{"compound": "the reaction Al(C2H5)3I* → Al(C2H5)2I* + C2H5* on Al/Sc-terminated Al3Sc(111)", "method": "RPBE//rev-vdW-DF2", "remark": "the barrier may be far too high, as the top wasn't joined to the reactant; no saddle, as the path falls straight to the products", "energy of the proposed path's top above the adsorbed reactant [eV]": 0.65}
{"compound": "scission of Zr(C2H5)I3* into ZrI3* and C2H5* on Al-terminated ZrAl3 (110) in the D0₂₃ (ZrAl3-type) structure", "method": "rev-vdW-DF2", "remark": "this method puts whole depositions too far uphill", "reaction energy (each species adsorbed separately) [eV]": 0.25}
{"compound": "hexagonal tungsten monocarbide (WC)", "space_group": "P-6m2", "system": "Mo randomly substituted for W, W-site fraction 24%, overall site fraction 11.8/100", "method": "r2SCAN on PBEsol geometries", "density of states at the Fermi level [states/(eV atom)]": 0.15}
{"compound": "6-layer WSe2 with AbA CaC AbA CaC AbA BcB stacking", "system": "site order: bottom to top, uppercase = anion", "method": "rev-vdW-DF2 with spin-orbit coupling", "remark": "not checked against measurements", "share of the conduction band minimum on layer 5 from the bottom [%]": 14, "share of the conduction band minimum on layer 6 from the bottom [%]": 3}
{"compound": "reaction Ni(acac)* → Ni* + acac* on Si-terminated NiSi2(111)", "system": "acac: acetylacetonate", "method": "RPBE//rev-vdW-DF2", "activation barrier from the adsorbed reactant [eV]": 0.14}
{"compound": "gaseous MoH(CO)3", "system": "name: tricarbonylhydridomolybdenum", "method": "binary-encounter-Bethe (BEB) theory on G0W0 levels//ωB97X-D3(BJ)", "remark": "not checked against measurements", "peak total electron-impact ionization cross section [Å²]": 15.5, "electron energy at the peak of the ionization cross section [eV]": 82}
{"compound": "inward diffusive transport of N at the mixed Al–Ru termination of RuAl(110)", "system": "5.3 N/nm² (4/cell), weakest-bound adatom, surface → subsurface (≤ 2.15 Å deep), most stable site of each, rest on the surface", "method": "r2SCAN+rVV10 on rescaled rev-vdW-DF2 geometries", "remark": "not checked against measurements; the slab may have a lower magnetic state", "overall barrier (without zero-point energy) [eV]": 1.47}
{"compound": "4H-SiC", "space_group": "P63mc", "system": "W on C's site, 4H polytype, hexagonal (h) C site, charge +3, 1 unpaired electron, W relaxed off the site, like an interstitial beside a vacancy", "method": "PBEsol", "remark": "from a small supercell, whose images affect the defect strongly", "distance from W to C (the 3rd to 4th nearest C among the neighbors of W and of its starting site) [Å]": 2.38, "stretching force constant between W and C (the 3rd to 4th nearest C among the neighbors of W and of its starting site) [eV/Å²]": 3.5, "distance from W to Si (the 4th to 5th nearest Si among the neighbors of W and of its starting site) [Å]": 2.44, "stretching force constant between W and Si (the 4th to 5th nearest Si among the neighbors of W and of its starting site) [eV/Å²]": 9.8, "distance from W to Si (the 6th nearest Si among the neighbors of W and of its starting site) [Å]": 3.47, "stretching force constant between W and Si (the 6th nearest Si among the neighbors of W and of its starting site) [eV/Å²]": -2.0}
{"compound": "clean GaAs(111)B-(2×2) surface", "system": "reaction Zn(CH3)2(g) → ZnCH3* + CH3* (dissociative adsorption) at two atoms of one trimer (bare As and bare As), surface cell area 1.66 nm²", "method": "HSE06-D3(BJ)//r2SCAN+rVV10", "remark": "not checked against measurements", "adsorption energy before reaction (negative if bound) [eV]": -0.52, "reaction energy (from the separated reactants to the product) [eV]": -1.12}
{"compound": "bare tetragonal SrTiO3(001), SrO-ended", "system": "etch step F2(g) → 2 F (each on 2 Sr) (F2 breaking its F-F bond), 1.21 nm² cell", "method": "RPBE//r2SCAN+rVV10", "remark": "not checked against measurements", "reaction energy (from the separated reactants to the product) [eV]": -4.14}
{"compound": "reaction CH3CHCH2* → CH2CHCH2* + H* on Ni-terminated δ-Ni2Si(100) (axes b < a < c) precovered with 13.4 Si per nm²", "system": "1.05 nm² surface supercell", "method": "RPBE//rev-vdW-DF2", "remark": "the barrier may be too high, as the path starts above the reactants' lowest state; the surface itself rearranges", "energy of the transition state relative to the gas-phase reactant [eV]": 0.38, "energy of the transition state less that on the clean surface, both relative to the gas [eV]": 0.18}
{"compound": "alpha-Al2O3", "space_group": "R-3c", "system": "S on O's site, charge +4, S relaxed off the site, like an interstitial beside a vacancy, no free-carrier scattering, averaged over directions", "method": "PBEsol (partly with r2SCAN force constants) + T-matrix and Boltzmann transport", "remark": "the same calculation in r2SCAN missed its lab check on dopants that give free carriers; the defect's scattering is probably a little low", "lattice thermal conductivity at 300 K (1e17 defects/cm³) [W/(m K)]": 36.4, "lattice thermal conductivity at 300 K (1e18 defects/cm³) [W/(m K)]": 36.1, "lattice thermal conductivity at 300 K (1e19 defects/cm³) [W/(m K)]": 33.7, "lattice thermal conductivity at 300 K (1e20 defects/cm³) [W/(m K)]": 22.5, "lattice thermal conductivity at 300 K (1e21 defects/cm³) [W/(m K)]": 9.59}